Simulation summary

We ran r2SCAN on r2SCAN+rVV10 geometries on intact adsorbed SiMeCl3 on OH-terminated amorphous HfO2 (6.7 OH nm⁻²) (areal coverage of 0.84 per square nanometer) (remark: one small patch, and a learned potential made the glass; at best metastable, as a reacted form is lower; a bond of the surface opens) and found that its ΔVL on adsorption with respect to the adsorbate-free substrate is 0.49 eV.
We ran r2SCAN on r2SCAN+rVV10 geometries on the adsorbed product of the step O-H* + MgCp2 → O-Mg(C5H5)* + CpH on hydroxylated ZnO(10-10) surface of wurtzite with 3.0 terminal OH, 3.0 bridging OH and 3.0 H2O molecules per nm² (areal coverage of 0.75 per square nanometer) (remark: the product may have lower forms) and found that its ΔVL on adsorption with respect to the adsorbate-free substrate is 0.50 eV.
We ran r2SCAN on r2SCAN+rVV10 geometries on intact adsorbed WO2Cl2 on (101) surface of α-cristobalite SiO2 with a single-silanol density of 4.9 nm⁻² (areal coverage of 0.61 per square nanometer) and found that its ΔVL on adsorption with respect to the adsorbate-free substrate is 0.20 eV.